Computed values

PtTa₇ (I4/mmm, no. 139) by r²SCAN -> average DOS within approximately ±0.2 eV of the Fermi level 0.679 states/eV per atom